{"formula": "reactant complex of the gas-phase oxidative addition RhCp + PH3 → RhH(PH2)Cp", "case": "triplet", "xc": "ωB97M-V//ωB97X-D3(BJ)", "remark": "not checked against measurements", "enthalpy minus the summed enthalpies of the isolated reactants, all at 298 K [kJ/mol]": -139.4}
{"formula": "reactant-side complex on the gas-phase abstraction pathway from IrH(CO)4 + O to Ir(CO)4 + OH", "case": "triplet", "xc": "r2SCAN-D4//ωB97X-D3(BJ)", "remark": "not checked against measurements; strong spin-orbit coupling is left out", "enthalpy minus the summed enthalpies of the isolated reactants, all at 298 K [kJ/mol]": -46.2}
{"formula": "product complex of the gas-phase reaction Hf(CH3O)(MeCp)2(CH3) + SiH(NH2)3 → HfH(MeCp)2(CH3) + Si(NH2)3(OCH3)", "case": "singlet; second reactant: a molecular model of a hydride on nitride; surface modeled: silicon nitride", "xc": "ωB97M-V//ωB97X-D3(BJ)", "remark": "not checked against measurements", "enthalpy minus the summed enthalpies of the isolated reactants, all at 298 K [kJ/mol]": -4.8}
{"formula": "intermediate of the gas-phase ligand exchange Zr(N(CH3)2)4 + AlH3 → ZrH(N(CH3)2)3 + AlH2(N(CH3)2)", "case": "singlet, with both the old and the new bonds", "xc": "PBE0-D3(BJ)//ωB97X-D3(BJ)", "remark": "not checked against measurements", "enthalpy minus the summed enthalpies of the isolated reactants, all at 298 K [kJ/mol]": -169.7}
{"formula": "pre-reaction complex of the gas-phase ligand exchange SiBr4 + Al(C2H5)3 → SiBr3CH2CH3 + Al(C2H5)2Br", "case": "singlet", "xc": "r2SCAN-D4//ωB97X-D3(BJ)", "remark": "not checked against measurements", "enthalpy minus the summed enthalpies of the isolated reactants, all at 298 K [kJ/mol]": -21.1}
{"formula": "reactant complex of the gas-phase protolysis MoO2I2 + CH3CH(CH3)OH → MoO2(CH3CH(CH3)O)I + HI", "case": "singlet", "xc": "ωB97M-V//ωB97X-D3(BJ)", "remark": "not checked against measurements", "enthalpy minus the summed enthalpies of the isolated reactants, all at 298 K [kJ/mol]": -53.0}
{"formula": "product complex (PC) for the ligand exchange SnCl4(g) + Ga(CH3)3(g) → Sn(CH3)Cl3(g) + Ga(CH3)2Cl(g)", "case": "singlet", "xc": "PW6B95-D3(BJ)//ωB97X-D3(BJ)", "remark": "not checked against measurements", "enthalpy minus the summed enthalpies of the isolated reactants, all at 298 K [kJ/mol]": -126.0}
{"formula": "the reactant complex of the gas-phase protolysis PtF6 + CH3SH → Pt(CH3S)F5 + HF", "case": "triplet", "xc": "PBE0-D3(BJ)//ωB97X-D3(BJ)", "remark": "not checked against measurements; strong spin-orbit coupling is left out", "enthalpy minus the summed enthalpies of the isolated reactants, all at 298 K [kJ/mol]": -191.4}
{"formula": "reactant complex of the gas-phase abstraction Pt(MeCp)(CH3)3 + O → Pt(cyclo[C(CH2)CHCHCHCH])(CH3)3 + OH", "case": "triplet", "xc": "PBE0-D3(BJ)//ωB97X-D3(BJ)", "remark": "not checked against measurements", "enthalpy minus the summed enthalpies of the isolated reactants, all at 298 K [kJ/mol]": -55.8}
{"formula": "the reactant complex of the gas-phase ligand exchange WH(CH3)5 + AlH3 → WH2(CH3)4 + AlH2(CH3)", "case": "singlet", "xc": "ωB97M-V//ωB97X-D3(BJ)", "remark": "not checked against measurements", "enthalpy minus the summed enthalpies of the isolated reactants, all at 298 K [kJ/mol]": -135.8}
{"formula": "reactant complex of the gas-phase oxidative addition Rh(C2H4)Cp + SiHCl3 → RhH(SiCl3)(C2H4)Cp", "case": "singlet", "xc": "PBE0-D3(BJ)//ωB97X-D3(BJ)", "remark": "not checked against measurements", "enthalpy minus the summed enthalpies of the isolated reactants, all at 298 K [kJ/mol]": -59.7}
{"formula": "the reactant complex of the gas-phase oxidative addition Cu(hfac) + N2H4 → Cu(hfac)(NH2)2", "case": "singlet; hfac: hexafluoroacetylacetonate", "xc": "PBE0-D3(BJ)//ωB97X-D3(BJ)", "remark": "not checked against measurements", "enthalpy minus the summed enthalpies of the isolated reactants, all at 298 K [kJ/mol]": -137.8}
{"formula": "reactant complex of the gas-phase ligand exchange Cu(acac)2 + BCl3 → Cu(acac)Cl + BCl2OC(CH3)(CHC(CH3)(O))", "case": "doublet; acac: acetylacetonate", "xc": "ωB97M-V//ωB97X-D3(BJ)", "remark": "not checked against measurements", "enthalpy minus the summed enthalpies of the isolated reactants, all at 298 K [kJ/mol]": -73.5}
{"formula": "product complex of the gas-phase ligand exchange Rh(acac)(cod) + SiH(CH3)3 → RhH(cod) + Si(CH3)3(OC(CH3)(CHC(CH3)(O)))", "case": "singlet; acac: acetylacetonate, cod: 1,5-cyclooctadiene", "xc": "r2SCAN-D4//ωB97X-D3(BJ)", "remark": "not checked against measurements", "enthalpy minus the summed enthalpies of the isolated reactants, all at 298 K [kJ/mol]": 22.3}
{"formula": "reactant-side complex (gas-phase protolysis, Ga(CH3O)2F + CH3OH → Ga(CH3O)3 + HF)", "case": "singlet", "xc": "r2SCAN-D4//ωB97X-D3(BJ)", "remark": "not checked against measurements", "enthalpy minus the summed enthalpies of the isolated reactants, all at 298 K [kJ/mol]": -89.7}
{"formula": "intermediate of the gas-phase oxidative addition Cu(hfac) + SiH2Cl2 → Cu(SiH2Cl)(hfac)Cl", "case": "singlet, with both the old and the new bonds; hfac: hexafluoroacetylacetonate", "xc": "PW6B95-D3(BJ)//ωB97X-D3(BJ)", "remark": "not checked against measurements", "enthalpy minus the summed enthalpies of the isolated reactants, all at 298 K [kJ/mol]": -69.9}